formula & system & theory & valence angle ∠(Si–O–S) [degrees] \\
\hline
low quartz (SiO$_{2}$) & S at the O position paired with the O self-interstitial, charge 0, C1 symmetry, atom: the defect's O, with 1 Si and 1 S as neighbours & DFT (r2SCAN) & 107 \\